Simulation summary

## low quartz (SiO2), Ga_Si-Mg_Si associate, most stable configuration of each charge state
DFT-HSE06 results
remark: depends on the cell's size; not checked against measurements
minimum principal component of the elastic dipole tensor, charge state -1, Fermi level at the valence band maximum (positive for expansion): -7.4 eV
P_2 (principal elastic dipole components ordered P_1 ≤ P_2 ≤ P_3, positive = expansive), q = -1, E_F = E_VBM: 11.0 eV
largest elastic dipole eigenvalue at charge -1, Fermi energy at the valence-band maximum (positive if the lattice expands): 16.8 eV

## clean Rh(111), C atom (in C2H5; bonded to 2 H and C, and to Rh of the surface; one of 2 alike) of the adsorbed product of the step ZnEt* → Zn* + Et* (earlier: ZnEt2 dissociates at its bond to Et), adsorbate coverage of 1.01 per nm²
r²SCAN ΔSCF on r²SCAN+rVV10 geometries results
remark: its lab check passed, but had no case like this; the product may have lower forms
C 1s BE (vs. E_F, one-point calibration to experiment): 283.00 eV

## cubic Cu (space group Fm-3m, #225), atomic bromine adsorbed on the (111) surface, Br adsorbed mid-terrace on unreconstructed vicinal (332), coordinated to 2 terrace Cu, close-packed B-type steps (triangular microfacet), terrace width 11.7 Å, one Br per 7.6 Å of step
DFT-PBEsol results
remark: not checked against measurements
energy relative to the most stable terrace site: 0.09 eV

## MgF2 (space group P42/mnm), rutile-type structure, in tension along [100], other stresses relaxed
DFT-r2SCAN results
tensile modulus at low strain: 78 GPa

## monoclinic ZrO2 (space group P21/c, #14), Ta_Zr-V_O associate, charge 0, spin 1/2, on the O site with 4 Zr at a mean 2.21 Å, about C1 symmetry, nucleus: Zr with 6 O at 2.08 to 2.22 Å, 3.34 Å from the atom with the most spin
DFT-HSE06 results
spin-up minus spin-down electron count in the atom's Voronoi cell: 0.028 electrons
d-orbital spin population in the atom's PAW sphere: 0.017 electrons

## Ti(OH)3-NH2 + HO2⁻ in water, Ti-N cleavage with the O-O bond of HO2⁻ preserved (cluster model of the oxidized surface of a nitride of Ti), with 3 more explicit water molecules and 1 mol dm⁻³ etchant, entering group attaches to the metal first, not the most favourable route found
ωB97M-V/SMD//B3LYP-D4 results
remark: this method missed its lab check; the metal has fewer neighbors than in many solids, so may react far more easily than its film; the metal may hold too few waters; ωB97M-V's barriers on metals are below measured ones
largest free energy barrier at 25 °C measured from the reactants or any preceding minimum: 32.6 kJ/mol

## Si–O bond cleavage in Si(OH)3-OSi(OSiH3)3 (a cluster model of SiO2) by HF together with H3O⁺ in aqueous solution, associative reaction path, 1 M etchant as a preformed complex, 3 added explicit waters
r²SCAN-D4/SMD//B3LYP-D4 results
remark: this method missed its lab check; in ωB97M-V/SMD it lies below a neighboring minimum, so is no barrier from that side
ΔG(separated reactants → TS2) at 25 °C (H transfer): 31.3 kJ/mol

## tetragonal intermetallic TiAl3 (space group I4/mmm, #139), point defect Cd_Ti, Δμ_i ≤ 0 and vacancy E_f ≥ 0 as the only bounds on the rich limits, no limits from other compounds
RPBE on r²SCAN geometries results
remark: not checked against measurements
defect formation energy of dissolved Cd, Ti-rich chemical potentials, bulk Cd reference: 2.71 eV
defect formation energy of dissolved Cd, Al-rich chemical potentials, bulk Cd reference: 1.16 eV

## the reaction CNH2* → NH2* + C* on Sc/Si-terminated ScSi(010) (axes c < a < b)
RPBE//rev-vdW-DF2 results
remark: not checked against measurements
ΔE_rxn (species adsorbed separately): -0.82 eV

## polar orthorhombic HfO2 (space group 29) with cation-site Gd at 6.25% and compensating O vacancies on 1.56% of the O sublattice, (001) thin film, +1% epitaxial strain, one Hf30Gd2O63 SQS supercell, lowest unconstrained path found for ferroelectric switching of 32 f.u.
r²SCAN+rVV10 results
remark: 4f levels left out
volume per cation site at the transition state: 34.24 Å^3
calculated bandgap energy (at the transition state): 4.13 eV

## inward migration of H at the Si-terminated h-MoSi2(10-11) surface, at 9.8 H nm⁻² (7 in the cell), for the most weakly bound adatom with the others left on the surface: lowest-energy surface site → lowest-energy site down to 2.15 Å, tunneling ignored
RPBE + harmonic transition-state theory on rescaled rev-vdW-DF2 geometries and vibrations results
remark: not checked against measurements
rate constant at 200 °C expressed as log₁₀(k/s⁻¹): -1.0
rate constant at 300 °C expressed as log₁₀(k/s⁻¹): 1.5
rate constant at 400 °C expressed as log₁₀(k/s⁻¹): 3.2

## amorphous 3:1:2 indium-gallium-zinc oxide, O atom (bonded to 1 In, 1 Ga and 2 Zn; 3.33 Å from the defect) at interstitial H (charge +1; as a hydroxyl; nearest metals In at 2.4 Å, In at 2.4 Å, Ga at 2.4 Å, Zn at 2.6 Å and Zn at 3.2 Å)
DFT-r2SCAN results
remark: such values missed their lab check; a learned potential made the glass
nuclear quadrupole coupling constant C_Q of ¹⁷O: -2.08 MHz
asymmetry parameter η of the electric field gradient tensor: 0.09

## bilayer of GaSe-type Ga2SSe (Se-Ga-Ga-S from the bottom) on SnS2 midway between AbC AbbA and AbC BccB stacking, stacking order: bottom → top, anions: uppercase, in-plane lattices: strained to match
optB86b-vdW results
remark: not checked against measurements; sensitive to the choice of valence shells
energy relative to AbC AbbA stacking: 16.95 meV per unit cell
interlayer separation measured between the facing planes of atoms: 3.218 angstrom

## cubic nickel silicide (Ni3Si) (space group Pm-3m, #221), hafnium diffusing by the vacancy mechanism, starting from Hf_Ni + V_Ni, lowest-energy pair with Hf moved to the Si site
optB86b-vdW on r²SCAN geometries results
remark: not checked against measurements; the host rearranges differently round the pair and the lone vacancy
solute–vacancy binding energy (positive = attractive): 0.53 eV

## W(110)-(2×1)-O (θ = 1/2, 3-fold hollow sites), O atom (in CH2O; bonded to H and C; donating an H bond to O) of reacted HCOOH (split into CH2O (on W) and O (on W)), adsorbate coverage of 0.88 per nm²
PBEsol ΔSCF on r²SCAN+rVV10 geometries results
remark: not checked against measurements; other products may be lower
O 1s CLS with the bare substrate's work function added, vs. gaseous HCOOH (O site bonded to H and C): -3.41 eV

## the gas-phase protolysis SiH2I2 + CH3C(O)OH → SiHI2OC(CH3)(O) + H2
CCSD(T)//ωB97X-D3(BJ) results
heat of reaction ΔH at 298 K: -76.1 kJ/mol

## gaseous ZrCl(NMe2), name: chloro(dimethylamido)zirconium
G0W0@ωB97X-D3(BJ)//ωB97X-D3(BJ) results
remark: not checked against measurements; a ground state's spin is unsure
binding energy of the occupied level numbered 7 from the HOMO, degenerate sets counted once: 12.0 eV
binding energy of the occupied level numbered 8 from the HOMO, degenerate sets counted once: 13.6 eV
binding energy of the occupied level numbered 9 from the HOMO, degenerate sets counted once: 14.3 eV
binding energy of the occupied level numbered 10 from the HOMO, degenerate sets counted once: 15.5 eV
binding energy of the occupied level numbered 11 from the HOMO, degenerate sets counted once: 16.0 eV
binding energy of the occupied level numbered 12 from the HOMO, degenerate sets counted once: 20.3 eV

## the gas-phase reaction HfCpCl3 + cyclo[OSiH2OSiH2OSiH2OSiH2] → Hf(OSiH2OSiH2OSiH2OSiH2(cyclo[CHCHCHCHCH]))Cl3, second reactant: a molecular model of a siloxane ring of four Si; surface modeled: silica
transition-state theory with Eckart tunneling on PW6B95-D3(BJ)//ωB97X-D3(BJ) results
remark: not checked against measurements; another of the model's groups binds in the highest saddle, which may lie too low
log10 k at 100 °C (high-pressure limit, k in cm³ molecule⁻¹ s⁻¹): -37.5
log10 k at 200 °C (high-pressure limit, k in cm³ molecule⁻¹ s⁻¹): -33.2
log10 k at 300 °C (high-pressure limit, k in cm³ molecule⁻¹ s⁻¹): -30.3
log10 k at 400 °C (high-pressure limit, k in cm³ molecule⁻¹ s⁻¹): -28.2

## interstitial oxygen near the interface between amorphous Al2O3 and the underlying amorphous In3GaZn2O8, amorphous Al2O3 layer, 1.3 Å away from interface 1, bonded to 2 oxygen when the charge is +2 and to 3 aluminum when it is -2
DFT-HSE06 results
remark: one site in one model; this method missed its lab check
isotropic HFCC (17O) of the atom with the largest spin population, charge state +1: -51.6 MHz

## amorphous SiOCN with 11 at.% H (Si40O40N18C10H14 model), reaction Si-C + HCl → Si-Cl + H-C of one molecule with one Si-C bond, on average for 3 bonds taken as representative
PBE0-D3(BJ) on r²SCAN+rVV10 geometries results
remark: the same calculation in r2SCAN+rVV10 missed its lab check on reaction energies; the glass is a bond-switching model; many such bonds gave no path
reaction energy ΔE referenced to the isolated molecule and the bare glass, negative if favorable: -0.27 eV

## clean Mo(110), band of the Mo-F stretch of F bonded to Mo and W (one mode per cell) at the reacting site after the step WF5* → WF4* + F* (earlier: WF6 dissociates at its bond to F), cell covering 1.1 square nanometres
r²SCAN+rVV10 results
remark: such values missed their lab check in r2SCAN+rVV10; other bonds also changed, which the equation doesn't show; the product may have lower forms
harmonic normal-mode frequency: 364 cm^-1

## gaseous AuMe(CNMe), name: methyl(methyl isocyanide)gold
binary-encounter-Bethe (BEB) theory on G0W0 levels//ωB97X-D3(BJ) results
remark: not checked against measurements
maximum total electron-impact ionization cross section: 17.6 Å²
electron energy at the ionization cross section maximum: 74 eV

## cubic titanium nitride (TiN) (space group Fm-3m, #225), iridium diffusing by the vacancy mechanism, replacing nitrogen, with a nitrogen-site vacancy as its partner
optB86b-vdW on r²SCAN geometries results
remark: not checked against measurements
solute–vacancy binding energy (positive = attractive): 0.04 eV

## amorphous Ga-Zn oxide (Ga:Zn = 2:1), O atom (bonded to 2 Ga and 1 Zn at 1.81 to 2.45 Å), defect-free, quenched sample 6
r²SCAN with semicore states results
remark: such values missed their lab check; a learned potential made the glass
nuclear quadrupole coupling constant C_Q of ¹⁷O: 4.38 MHz

## InGaZnO4 (amorphous), O atom (of those within 4 Å) whose 1s level changes most at interstitial H (charge -1)
HSE06 on r²SCAN geometries results
remark: such values missed their lab check; a learned potential made the glass; some sites aren't minima in HSE06; some sites include a lasting rearrangement of the glass; most sites probably have a lower form
average absolute ¹⁷O quadrupole coupling constant C_Q for 66 sites: 3.77 MHz
smallest absolute ¹⁷O quadrupole coupling constant C_Q among 66 sites: 1.21 MHz
maximum magnitude of the ¹⁷O quadrupolar coupling constant C_Q over 66 sites: 6.31 MHz
1σ width of the distribution of oxygen-17 quadrupolar coupling (C_Q) magnitudes over 66 sites: 1.40 MHz
mean magnitude of the ¹⁷O quadrupolar coupling constant C_Q over the 4 sites coordinated by 2 Ga and 1 Zn: 5.25 MHz

## amorphous ternary oxide containing indium and gallium in a mole ratio of 1 to 2, O atom (bonded to 1 In and 2 Ga; 3.90 Å from the defect) at interstitial H (charge -1; as a hydroxyl; nearest metals Ga at 2.4 Å, In at 2.7 Å, Ga at 2.8 Å, Ga at 3.1 Å and Ga at 3.2 Å)
DFT-r2SCAN results
remark: not checked against measurements; a learned potential made the glass; metals trap two of the electrons, and in HSE06 such forms are almost never as stable as charge +1; includes a lasting rearrangement of the glass; without the cell's charged background, about 0.2 eV higher per unit of positive charge; with the core hole its sign may differ
O 1s binding energy shift in the initial-state approximation, relative to the O mean in the pristine film: 0.02 eV
ΔE_B(O 1s, initial state) with respect to the same site in the defect-free cell: -0.01 eV

## extra Y atom in hydrogenated amorphous silicon carbide (SiC:H) with 42% H, for q = 0, averaged over cells with only the lowest-energy site of each counted
DFT-r2SCAN results
remark: this method missed its lab check; the glass is a bond-switching model; charge or spin leaves the guest in some cells
shortest interatomic distance from Y: 2.13 angstrom

## clean Pt(111), reaction F* + SiMe3* → SiMe3F (ligand's removal by a reducing agent's fragment; following SiMe3F → SiMe3* + F*; the grafted Si is bonded to one Pt of the surface), cell cross-section 1.07 nm² parallel to the surface
RPBE//r²SCAN+rVV10 results
remark: not checked against measurements; its electronic state is in doubt
reaction energy with products at infinite separation: -1.75 eV
reaction energy to the adsorbed products, before desorption: -1.37 eV
desorption energy of the gaseous product: -0.38 eV

## diamond-cubic Ge (space group Fd-3m, #227), Si_Ge-F_i associate, defect charge +1, point-group symmetry C1, measured lattice constants
DFT-PBEsol results
Si-F bond distance at the defect in the 64-site cell with one k-point: 1.707 angstrom

## CaF2 (space group Fm-3m), Zn migration by the interstitial mechanism, path: the lowest for long-range travel, charge 0
DFT-r2SCAN results
remark: an unconfirmed saddle; not checked against measurements
migration barrier: 1.08 eV
migration volume ΔV_m = ∂E_m/∂P: 1.0 Å^3
strain derivative of the migration barrier for biaxial strain in the (001) plane (tensile positive), minimum over orientations: -30 meV/%
strain derivative of the migration barrier for biaxial strain in the (001) plane (tensile positive), maximum over orientations: 3 meV/%
lowest (signed) strain coefficient of the migration energy among orientations, under uniaxial tension along [110]: -43 meV/%
largest (most positive) strain coefficient of the migration energy among orientations, under uniaxial tension along [110]: 33 meV/%

## SiHCl2 adsorbed on the mixed nickel/silicon-terminated (111) face of NiSi already carrying 7.8 nickel adatoms per square nanometer, 1.16 nm² of surface per periodic cell
optB88-vdW//rev-vdW-DF2 results
remark: the same calculation in rev-vdW-DF2 missed its lab check on clean surfaces; an adsorbed state may be short-lived
ΔE_f (vs. HCl(g), SiH4(g), H2(g)): -3.47 eV
adsorption energy penalty vs. the clean surface (positive = weaker binding): -0.71 eV

## the aqueous reaction Si(CH3)2(OSiH3)(CH=CH2) + H2O → Si(OH)(CH3)2(CH=CH2) + SiH3(OH), undissociated molecules at 1 mol/L in pure water, no explicit solvent
LC-ωPBE-D3(BJ)/SMD//B3LYP-D4 results
remark: checked against only a few measurements
ΔG_rxn at 25 °C: 11.2 kJ/mol